We ran RPBE//rev-vdW-DF2 on CCHC* → CHC* + C* on O/Rh(211) (O precoverage = 19.7 nm⁻²) (lateral cell area: 1.07 nm²) (remark: the surface itself rearranges; the layer rearranges into a higher form than its reference, and a lower one may exist; an adsorbed state may be short-lived; may include a further rebuilding of the surface) and found that its reverse Ea relative to isolated adsorbed products is 1.81 eV. When SiH4* + Cl* → SiH3* + HCl* on Si-terminated NiSi2(111) with a Cl precoverage of 9.5 per nm² (lateral cell area: 1.15 nm²) is calculated with RPBE//rev-vdW-DF2 (remark: the surface itself rearranges; the layer rearranges into a higher form than its reference, and a lower one may exist; the barrier may be too high, as the path starts above the reactants' lowest state), the reverse Ea relative to isolated adsorbed products is 2.91 eV. We ran RPBE//rev-vdW-DF2 on AlH(CH3)2* dissociation to AlH(CH3)* and CH3* on Al–Co-terminated CoAl(110) with an adlayer of 14.3 Al atoms nm⁻² (lateral cell area: 0.91 nm²) and found that its reverse Ea relative to isolated adsorbed products is 0.64 eV and its apparent activation energy relative to the gas-phase reactant is -1.12 eV. We ran RPBE//rev-vdW-DF2 on SiH4* ⟶ SiH3* + H* on a 2.7 nm⁻² Cp-precovered, Si-terminated CoSi2(111) surface (lateral cell area: 1.49 nm²) (remark: the barrier may be too high, as the path starts above the reactants' lowest state; the layer rearranges into a higher form than its reference, and a lower one may exist; the search may have missed a lower arrangement of the layer; the saddle is mainly another motion than the bond's breaking) and found that its reverse Ea relative to isolated adsorbed products is 1.09 eV and its apparent activation energy relative to the gas-phase reactant is 0.76 eV. When the reaction SiH3CH3* → SiH2CH3* + H* on Si-terminated MnP-type RhSi(011) (axes b < a < c) precovered with 8.8 Cl per nm² (1.58 nm² cell) is calculated with r²SCAN+rVV10//rev-vdW-DF2 (remark: the same calculation in rev-vdW-DF2 missed its lab check on clean surfaces' barriers), the reverse Ea relative to isolated adsorbed products is 0.98 eV and the apparent activation energy relative to the gas-phase reactant is -0.41 eV. We ran optB88-vdW//rev-vdW-DF2 on the reaction Si3H8* → SiH3SiH2* + SiH3* on Ru/Si-terminated CsCl-type RuSi(110) precovered with 2.1 tmm per nm² (0.97 nm² cell, tmm: trimethylenemethane) (remark: the same calculation in rev-vdW-DF2 missed its lab check on clean surfaces' barriers; a bond is so stretched that an adsorbate may be little more than its pieces; the barrier may be far too high, as the path may not begin at the reactant's lowest pose; the layer rearranges into a higher form than its reference, and a lower one may exist) and found that its reverse Ea relative to isolated adsorbed products is 2.32 eV. When the elementary step CH3CH2OH(ad) → CH3CH2O(ad) + H(ad) on acac-modified Ru(0001) (ligand density 2.5 nm⁻²) (1.59 nm² cell, acac: acetylacetonate) is calculated with rev-vdW-DF2 (remark: this method missed its lab check on clean surfaces' barriers; an adsorbed state may be short-lived; the barrier may be too high, as the path starts above the reactants' lowest state), the reverse Ea relative to isolated adsorbed products is 1.33 eV. We ran r²SCAN+rVV10//rev-vdW-DF2 on Cl transfer to the surface (SiCl3OH* → SiCl2OH* + Cl*) on the Si-terminated Mo3Si(110) slab with a preadsorbed O layer of 11.8 atoms nm⁻² (lateral cell area: 1.35 nm²) (remark: the same calculation in rev-vdW-DF2 missed its lab check on clean surfaces' barriers; the surface itself rearranges; the layer rearranges into a lower form than its reference; the layer has a lower arrangement that the search missed) and found that its reverse Ea relative to isolated adsorbed products is 1.26 eV. We ran optB88-vdW//rev-vdW-DF2 on the reaction Si2H6* → SiH3SiH2* + H* on Si-terminated IrSi(011) (axes b < a < c) precovered with 2.5 CH2CHCH2 per nm² (lateral cell area: 1.57 nm²) (remark: the same calculation in rev-vdW-DF2 missed its lab check on clean surfaces' barriers; the saddle has no imaginary mode on a rigid slab; the saddle is mainly another motion than the bond's breaking) and found that its reverse Ea relative to isolated adsorbed products is 1.90 eV and its apparent activation energy relative to the gas-phase reactant is -0.29 eV. We ran rev-vdW-DF2 on the SiH3Cl* → SiH2Cl* + H* elementary reaction on Si-terminated PtSi ((011) facet, axes b < a < c) with an Si precoverage of 15.8 per nm² (lateral cell area: 1.58 nm²) (remark: this method missed its lab check on clean surfaces' barriers; the surface itself rearranges; the layer rearranges into a lower form than its reference; an adsorbed state may be short-lived; the search may have missed a lower arrangement of the layer) and found that its reverse Ea relative to isolated adsorbed products is 1.79 eV. We ran rev-vdW-DF2 on the reaction SiH4* → SiH3* + H* on Si-terminated NbSi2(10-12) precovered with 3.9 N(CH3)2 per nm² (1.53 nm² cell) (remark: this method missed its lab check on clean surfaces' barriers; the layer rearranges into a higher form than its reference, and a lower one may exist) and found that its reverse Ea relative to isolated adsorbed products is 0.56 eV and its transition-state destabilisation relative to the clean surface, both energies referenced to the gas (positive = less stable) is 0.52 eV. When *NH3 → *NH2 + *H on CO*-precovered Mo(110), 12.5 CO* nm⁻² (lateral cell area: 1.12 nm²) is calculated with RPBE//rev-vdW-DF2, the reverse Ea relative to isolated adsorbed products is 1.02 eV.